DFT results

formula; symmetry; case; functional; remark; result
Be₂Cd₃STe₄; Imm2; -; DFT (r2SCAN); without LO-TO splitting; maximum zone-center phonon frequency (no LO-TO splitting) 516 1/cm
HgCd₃S₂Se₂; R3m; -; DFT (PBEsol); -; volume 26.5 Å³/atom
NbReMo₂Se₈; Pmm2; -1.5% equibiaxial strain in (010); rVV10; -; "electronic DOS in a window of about ±0.4 eV centered on the Fermi energy 0.479 states/eV per atom; strain-induced change in total energy 5.137 meV per atom; average in-plane stress (σ_xx + σ_yy)/2 (tensile > 0) -2.511 GPa"
PdCu₂Ga; P4/mmm; -; DFT (r2SCAN); "doubtful: differences from other cells or methods may come from unequal k-meshes, smearings or other settings; without LO-TO splitting"; maximum zone-center phonon frequency (no LO-TO splitting) 230 1/cm